Calculated properties

KMo2O2Cl7 (space group C2/c), S substituting for Cl (site 4 of 4), 1 in 14 / PBEsol / total spin moment per cell 3 μB / maximum site-projected spin moment 0.427 μB